solid Zr(C5H5)2(CH6B)Cl (CH6B has SMILES [BH3-]C), molecular crystal, space group P21/c, 8 formula units per primitive cell by rev-vdW-DF2 => mean Zr-Cl bond length 2.503 Å, mean Zr-C bond length 2.513 Å, mean Zr-B bond length 2.567 Å, shortest intermolecular C-C contact 3.06 Å, shortest intermolecular H-H contact 1.99 Å, shortest intermolecular B-H contact 2.73 Å